First-principles data

Compound	System	Theory	Remark	Nuclear stopping cross-section S$_{n}$(E) at E = 197 eV [eV Å²]	Nuclear stopping cross-section S$_{n}$(E) at E = 591 eV [eV Å²]	Nuclear stopping cross-section S$_{n}$(E) at E = 1971 eV [eV Å²]	Nuclear stopping cross-section S$_{n}$(E) at E = 5913 eV [eV Å²]
an isolated pair of neutral Hf and W atoms	lowest electronic state found, classical scattering by the repulsive part of the potential, Hf striking W at rest, by laboratory energy	scalar-relativistic r2SCAN	not checked against measurements	485	1000	2050	3680